| Compound | Space group | Case | Method | Remark | Result |
|---|---|---|---|---|---|
| tetragonal CHN | - | at a pressure of 6 GPa | vdW-DF-C09 | - | wavenumber of the lowest-lying optical phonon at the Brillouin zone centre (negative if imaginary) 334.1 cm-1 |
| La2SeO5 | Aem2, No. 39 | - | PBEsol | - | wavenumber of the lowest-lying optical phonon at the Brillouin zone centre (negative if imaginary) -57.50 cm-1; mean electronic dielectric constant ε_∞ 4.077; n_∞ (orientational average) 2.019 |
| Ca3NbSn2O9 | P-3m1, No. 164 | - | HISS | doubtful: the run may have ended in a false, metastable or unconverged electronic or spin state | wavenumber of the lowest-lying optical phonon at the Brillouin zone centre (negative if imaginary) -191.8 cm-1 |
| SrMg2InSn | I4mm, No. 107 | under +1.8% shear between [110] and [001] | PET-OMAD-S (machine-learned potential) | - | wavenumber of the lowest-lying optical phonon at the Brillouin zone centre (negative if imaginary) 64.49 cm-1 |
| CuAlSn | F-43m, No. 216 | - | PET-OMat-S (machine-learned potential) | - | wavenumber of the lowest-lying optical phonon at the Brillouin zone centre (negative if imaginary) 170.8 cm-1 |
| Mg3Nb2O8 | C2/m, No. 12 | uniaxial [001] strain of -1.5% | PBEsol | - | wavenumber of the lowest-lying optical phonon at the Brillouin zone centre (negative if imaginary) 119.0 cm-1 |
| BaSc2Y | P4/mmm, No. 123 | - | HSE03 | - | wavenumber of the lowest-lying optical phonon at the Brillouin zone centre (negative if imaginary) 65.26 cm-1 |
| FeB | P-6m2, No. 187 | - | HSE06 | - | wavenumber of the lowest-lying optical phonon at the Brillouin zone centre (negative if imaginary) 562.9 cm-1 |
| Ba2MnZn2As2O2 | I4/mmm, No. 139 | under biaxial strain of -1% in the (001) plane | PET-OMat-S (machine-learned potential) | - | wavenumber of the lowest-lying optical phonon at the Brillouin zone centre (negative if imaginary) 53.68 cm-1 |
| Hf2Si | I4/mcm | +2% uniaxial strain along [110], other dimensions held | HSE06 | - | wavenumber of the lowest-lying optical phonon at the Brillouin zone centre (negative if imaginary) 98.38 cm-1 |
| Ca2CdTe3 | P-3m1, No. 164 | fixed Ca2MgTe3 cell | r2SCAN+D4 | - | wavenumber of the lowest-lying optical phonon at the Brillouin zone centre (negative if imaginary) 60.15 cm-1; mean electronic dielectric constant ε_∞ 7.354; n_∞ (orientational average) 2.712; birefringence n_∥ − n_⊥ relative to the optic axis -0.039 |
| B2 RuAl | Pm-3m | +0.75% biaxial strain in the (110) plane | vdW-DF3-opt2 | - | wavenumber of the lowest-lying optical phonon at the Brillouin zone centre (negative if imaginary) 298.2 cm-1 |
| RhAgCu2 | Pmm2, No. 25 | - | PET-OMAD-S (machine-learned potential) | - | wavenumber of the lowest-lying optical phonon at the Brillouin zone centre (negative if imaginary) 91.30 cm-1 |
| Cd4S2SeTe | R3m | +1.5% uniaxial strain along [1-100] | BEEF-vdW | - | wavenumber of the lowest-lying optical phonon at the Brillouin zone centre (negative if imaginary) 24.02 cm-1 |
| LiMn2GaO4 | I-42m, No. 121 | - | HSE06 | not the ground state | wavenumber of the lowest-lying optical phonon at the Brillouin zone centre (negative if imaginary) 165.1 cm-1 |
| SnZnSe2 | Pmmn, No. 59 | - | rVV10 | - | wavenumber of the lowest-lying optical phonon at the Brillouin zone centre (negative if imaginary) 13.21 cm-1; power reflection coefficient at 589 nm 48.96 %; RI at 589 nm 3.977; RI at 193 nm 1.461; Im(ñ) at 193 nm 1.794 |